GeIr2O7 (No. 15)
functional: r2SCAN+rVV10
density: 9.38 g/cc
energy above the convex hull of competing phases: 54 meV per atom
atomisation energy per atom: 5.03 eV/atom
electronic DOS g(E_F): 0.20 per eV per atom